Simulation summary

Ta₄GaC₃ [P6₃/mmc] was studied in r2SCAN+D3(BJ), where its electronic DOS in a window of about ±0.4 eV centered on the Fermi energy equals 0.291 states/eV per atom. Within DFT (PBEsol), BaCaSb [P4/nmm] is found to have a B0 of 30 GPa.